Calculated properties

| formula | theory | remark | thermochemical threshold Eth(0 K) [eV] |
|---|---|---|---|
| gas-phase dissociative electron attachment e⁻ + Fe(allyl)2 → Fe(allyl) + allyl⁻ | B2GP-PLYP-D3(BJ)//ωB97X-D3(BJ) | not checked against measurements; a ground state's spin is unsure | 2.98 |
| gas-phase dissociative electron attachment e⁻ + WO(OMe)2 → WO(OMe) + OCH3⁻ | B2GP-PLYP-D3(BJ)//ωB97X-D3(BJ) | not checked against measurements | 3.60 |